## ligand detachment step [Al(CH₃CH(CH₂)CH₃)(Me-amd)]_ad → [Al(CH₃CH(CH₂)CH₃)]_ad + [Me-amd]_ad on the Al/Ni-terminated NiAl(110) slab, Me-amd: N,N'-dimethylacetamidinate
RPBE//rev-vdW-DF2 results
remark: the saddle has no imaginary mode on a rigid slab
activation barrier from the adsorbed reactant: 0.81 eV

## wurtzite AlN with Mg on 12.5% of the cation sites and Hf on 12.5% of the cation sites, with the dopants filling whole columns along c, stress-free, Al36Mg6Hf6N48 cell
r2SCAN+rVV10 results
static permittivity perpendicular to c (at fixed strain): 8.46
static permittivity along c (at fixed strain): 11.76

## aqueous cleavage of the Si-Cl bond of Si(OSiH3)(OH)2-Cl (a cluster model of SiO2 with leftover Cl) by water, direct reaction in pure water with 3 more waters included explicitly, no intermediate adduct
PBE0-D3(BJ)/SMD//B3LYP-D4 results
remark: this method missed its lab check; the change with temperature is unreliable
log10 of the Eyring rate per bond in s⁻¹ (80 °C, in pure water): 5.1
log10 of the Eyring rate per bond in s⁻¹ (160 °C, in pure water): 5.2

## dissociative ionization of gaseous OsOCl₃ into OsOCl₂ + Cl⁺ + 2 e⁻ by electron impact
PBE0-D3(BJ)//ωB97X-D3(BJ) results
remark: not checked against measurements
thermochemical threshold energy at 0 K: 15.65 eV

## Cu(111) + 18.2 H/nm² (adsorbed on the bare surface), A = 0.66 nm² per surface cell
r2SCAN+rVV10 results
remark: this method missed its lab check on level shifts
work function: 4.89 eV
change in work function from the unmodified surface: -0.05 eV

## TaC [Fm-3m], Ge migration by the vacancy mechanism, on C's site, paired with a vacancy of C
r²SCAN results
remark: not checked against measurements; activation energies built on it missed their lab check
migration barrier (in all three dimensions): 3.76 eV
top of the highest hop in which the guest moves (above the lowest guest-vacancy pair): 3.76 eV

## interstitial O in amorphous In-Zn oxide (In:Zn = 1:5), at a site where it rests at charge 0 as a peroxide ion, with O bonded to In at 2.19 Å, Zn at 2.32 Å, and O bonded to Zn at 1.99 Å, Zn at 2.02 Å, In at 2.34 Å, Fermi level at the conduction band minimum, against ½O2
HSE results
remark: a learned potential made the glass; not checked against measurements, and a related check on crystals missed; one site in one model
formation energy (charge -2): -1.27 eV

## reaction MoO2Cl2* + H* → MoO2Cl* + HCl* on Mo/Si-terminated tetragonal MoSi2(110)
r2SCAN+rVV10//rev-vdW-DF2 results
remark: this method puts whole depositions too far uphill
reaction energy (each species adsorbed separately): 1.31 eV

## otherwise H-covered Si(110), reaction Ge2H6(g) → GeH3* + GeH3* (dissociative adsorption) at two bonded surface atoms (bare Si and bare Si), 1.25 nm² cell
transition-state theory on HSE06-D3(BJ)//r2SCAN+rVV10 results
remark: r2SCAN+rVV10 missed its lab check on barriers
log10 of the rate constant of crossing the barrier in s⁻¹ (from the adsorbed state, 800 °C): 10.8
log10 of the rate constant of crossing the barrier in s⁻¹ (from the adsorbed state, 1000 °C): 11.1

## amorphous Si₃N₄, surface groups: 4.3 NH₂/nm² + 4.3 NH/nm², reaction N-H* + SiH2I2 → N-SiH2I* + HI, at a gas pressure of 10 Pa, in a 1.16 nm² simulation cell
transition-state theory on optB88-vdW//r2SCAN+rVV10 results
remark: r2SCAN+rVV10 missed its lab check on sticking probabilities; its edge-sharing tetrahedra may be unusually reactive; one patch of a glass that a learned potential made; the adsorbed molecule has a nearly broken bond; the slab has a lower form
Arrhenius activation energy of the reaction from the adsorbed state (250 °C): 0.40 eV
log10 of the rate constant of the reaction from the adsorbed state in s⁻¹ (250 °C): 7.9

## Si–C bond cleavage in the SiC or SiCO cluster model SiF₃-CH(SiH₃)₂ by HF in aqueous solution, extra explicit waters: 3, etchant: 1 M, mechanism: associative
ωB97M-V/C-PCM//B3LYP-D4 results
remark: this method missed its lab check; the change with temperature is unreliable
log10 of the Eyring rate per bond in s⁻¹ (80 °C, 1 mol/L of etchant): -11.7

## alpha-quartz SiO₂(0001) bearing 9.7 geminal silanol groups per square nanometer, C atom (bonded to 3 H and Al; one of 3 alike) of intact adsorbed AlMe3, surface concentration Γ = 0.70 nm⁻²
HSE06 ΔSCF on r2SCAN+rVV10 geometries results
remark: not checked against measurements
core-level C 1s binding-energy shift (relative to C bonded to 3 H and Al in gaseous AlMe3): -1.16 eV